first intermediate in the aqueous oxidation of the Ge-Ge bond of Ge(OH)F2-GeH3 (a cluster model of germanium) by peracetic acid, 3 further explicit waters, etchant at 1 mol/L, multistep oxidation; at this point: with the bond broken and nothing in its place / B3LYP-D4/C-PCM / Ge-Ge distance (bond to the leaving group) 6.819 Å
non-crystalline In–Ga–Zn oxide with [In]:[Ga]:[Zn] = 2:3:1, O atom (neighbours Ga at 1.96 Å (which has 5 O), In at 2.10 Å (6 O), In at 2.28 Å (6 O), In at 2.37 Å (6 O)), defect-free, quenched sample 3, 1 eV broadening, energy scale calibrated to ZnO's measured peak / LAK with a full core hole on r2SCAN geometries (remark: not checked against measurements; a learned potential made the glass) / peak cross-section of the O K-edge absorption (1st of 3 peaks) 0.96 Mb / peak cross-section of the O K-edge absorption (2nd of 3 peaks) 0.80 Mb / peak cross-section of the O K-edge absorption (3rd of 3 peaks) 0.87 Mb
amorphous Ga-Zn oxide (Ga:Zn = 1:2), Zn atom (bonded to 4 O; 3.26 Å from the defect) at interstitial H (charge -1; as H on metal; nearest metals Zn at 1.7 Å, Zn at 1.8 Å, Zn at 1.9 Å, Zn at 2.6 Å and Zn at 3.3 Å) / LAK on r2SCAN geometries (remark: such values missed their lab check; a learned potential made the glass; usually not the lowest form at this charge) / quadrupole coupling C_Q of ⁶⁷Zn 20.9 MHz
tantalum carbide (Fm-3m), P interstitial (P_i), P takes a site of C and pushes that atom out, under 1 bar of P2, if no compound forms / r2SCAN+rVV10 on rescaled r2SCAN geometries (remark: not checked against measurements; the small cell strains the interstitial, raising its energy) / log10 of the solubility in P atoms per host atom (100 °C) -86.3 / log10 of the solubility in P atoms per host atom (400 °C) -49.6 / log10 of the solubility in P atoms per host atom (800 °C) -32.6
solid Pb(C4H10NS)2 (C4H10NS has SMILES CN(C)CC[S-]), molecular crystal, space group P212121, 4 formula units per primitive cell / rev-vdW-DF2 (remark: this method missed its lab check on differences between like compounds; this functional's sublimation energies depend on the pseudopotentials) / static sublimation energy (no vibrations) 128.7 kJ/mol / sublimation enthalpy at 298 K 125.1 kJ/mol / energy to separate the crystal into unrelaxed molecules 136.3 kJ/mol / energy change of a free molecule on relaxing from its shape in the crystal -7.5 kJ/mol
excess Ir atom in non-crystalline SnO2, charge -1, Fermi level at mid-gap, mean over cells' lowest sites / r2SCAN+rVV10 on r2SCAN geometries (remark: not checked against measurements; a learned potential made the glass; charge or spin leaves the guest in some cells) / solution energy (against bulk Ir) 1.93 eV / solution energy (against a free Ir atom) -5.65 eV
HF adsorbed on the Rh(100) surface / r2SCAN+rVV10//rev-vdW-DF2 (remark: the same calculation in rev-vdW-DF2 missed its lab check) / adsorption energy (negative if bound) -0.30 eV
non-crystalline In–Ga–Zn oxide with [In]:[Ga]:[Zn] = 3:1:1, O atom (bonded to 3 In and 1 Zn; 2.90 Å from the defect) at an O vacancy with one H 4.0 Å away (charge -1; as H on metal; the missing O was bonded to 2 In and 2 Zn; the metals nearest to the vacant site are Ga at 1.6 Å, In at 1.6 Å, Zn at 2.1 Å, Ga at 3.2 Å and Zn at 3.4 Å) / HSE06 on r2SCAN geometries (remark: such values missed their lab check; a learned potential made the glass; it may ionize in a larger cell; metals trap two of the electrons, and in HSE06 such forms are almost never as stable as charge +1) / quadrupole coupling C_Q of ¹⁷O -2.52 MHz